| Crystal | Space group | Case | Theory | Surface energy [J/m^2] |
|---|---|---|---|---|
| In<sub>3</sub>Te<sub>4</sub>(0001) surface | #166 | terminated by Te over In | r²SCAN+rVV10 | 0.14 |
| SbP<sub>2</sub>O<sub>6</sub>(1 0 0) surface | #63 | terminated by half a plane of Sb over 2 O | DFT-r2SCAN | 0.45 |
| HfCuSi<sub>2</sub>(1 0 2) surface | #129 | terminated by CuSi over Hf | DFT-r2SCAN | 1.78 |
| lanthanum phosphinate(0 0 1) surface | #2 | terminated by O over H<sub>2</sub>P and H | DFT-r2SCAN | 0.29 |
| La<sub>2</sub>ZrS<sub>5</sub>(0 0 1) surface | #62 | terminated by 3 S over S, Zr, La<sub>2</sub>S, La<sub>2</sub>S, Zr, S, 3 S and 2 S | DFT-r2SCAN | 0.56 |
| Heusler Fe<sub>2</sub>VSn(1 1 0) surface | - | terminated by Fe<sub>2</sub>VSn over Fe<sub>2</sub>VSn | DFT-r2SCAN | 1.62 |
| BaCaCrF<sub>7</sub>(1 1 1) surface | #13 | terminated by 4 F over 3 F | r²SCAN+U | 0.49 |
| Fe<sub>3</sub>GaGe<sub>2</sub>(0001) surface | #191 | terminated by half a plane of Ge over Fe<sub>3</sub>Ga | DFT-r2SCAN | 1.60 |
| Ba<sub>2</sub>MgIn<sub>7</sub>(1 1 2) surface | #115 | terminated by 2 In over Ba<sub>2</sub>MgIn<sub>3</sub> | DFT-r2SCAN | 0.57 |
| FeGa<sub>5</sub>(1 0 1) surface | #140 | terminated by half a plane of Ga over Ga | DFT-r2SCAN | 0.99 |
| HgInAsSe(11-20) surface | #160 | terminated by HgInAsSe over HgInAsSe | r²SCAN+rVV10 | 0.48 |
| Ge<sub>2</sub>Sb<sub>2</sub>S<sub>5</sub>(0001) surface | #164 | terminated by S over Ge | r²SCAN+rVV10 | 0.14 |
| Y2Ge2O7 | P43212 | (100) surface, ending in O (out of YGeO2) over half a plane of O, half a plane of O, YGeO (out of YGeO2) and Y | DFT-r2SCAN | 1.44 |
| cuprous phosphate(10-12) surface | #164 | terminated by 2 O (out of Cu<sub>2</sub>O<sub>2</sub>) over Cu, P, half a plane of O, 2 Cu (out of Cu<sub>2</sub>O<sub>2</sub>) and O | DFT-r2SCAN | 0.40 |
| holmium orthoniobate(1 1 -1) surface | #15 | terminated by O over Ho | DFT-r2SCAN | 1.34 |
| AlTaO4 | Pbcn | (010) surface, ending in 2 O over Al | DFT-r2SCAN | 1.43 |
| Ca<sub>5</sub>GeSe<sub>6</sub>(1 0 -1) surface | #12 | terminated by Ca<sub>5</sub>GeSe<sub>6</sub> over Ca<sub>5</sub>GeSe<sub>6</sub> | r²SCAN+rVV10 | 0.52 |
| tetragonal diarsenic pentoxide(1 0 1) surface | - | terminated by As over O and O | DFT-r2SCAN | 1.21 |
| LaP<sub>7</sub>(0 0 1) surface | #14 | terminated by P over P, P and P | DFT-r2SCAN | 0.72 |
| Fe<sub>2</sub>GeO<sub>5</sub>(0 0 1) surface | #2 | terminated by 2 O over Fe and O | r²SCAN+U | 0.88 |
| SrCr<sub>2</sub>As<sub>2</sub>(0 0 1) surface | #139 | terminated by half a plane of Sr over As | DFT-r2SCAN | 0.74 |
| Ni<sub>3</sub>Sn<sub>4</sub>(0 1 0) surface | #12 | terminated by Ni<sub>3</sub>Sn<sub>4</sub> over Ni<sub>3</sub>Sn<sub>4</sub> | DFT-r2SCAN | 1.15 |
| LuNi<sub>4</sub>Cd(1 1 0) surface | #216 | terminated by half a plane of Ni over LuNi<sub>2</sub>Cd | DFT-r2SCAN | 2.00 |
| Ba<sub>2</sub>Ag(PO<sub>4</sub>)<sub>2</sub>(2 0 -1) surface | #12 | terminated by Ba over O | DFT-r2SCAN | 0.53 |
| FeSi-type RuGe(1 1 0) surface | - | terminated by Ge over RuGe | DFT-r2SCAN | 1.80 |
| Sc<sub>2</sub>AsSe(0001) surface | #194 | terminated by half a plane of Se over Sc | DFT-r2SCAN | 1.21 |
| SrCo<sub>2</sub>(PO<sub>4</sub>)<sub>2</sub>(0 0 1) surface | #2 | terminated by Sr over O | r²SCAN+U | 0.80 |
| Ag<sub>2</sub>SiS<sub>3</sub>(1 0 0) surface | #36 | terminated by AgS over SiS | DFT-r2SCAN | 0.17 |
| Pd2ZrSn | Fm-3m | (111) surface, ending in half a plane of Sn over Pd | DFT-r2SCAN | 1.43 |
| TiAu(1 0 1) surface | #123 | terminated by TiAu over TiAu | DFT-r2SCAN | 1.56 |
| Fe<sub>3</sub>Rh<sub>4</sub>Zn(10-11) surface | #166 | terminated by half a plane of Zn over Rh | DFT-r2SCAN | 2.42 |
| B20 PtGa(1 1 0) surface | - | terminated by Ga over PtGa | DFT-r2SCAN | 1.31 |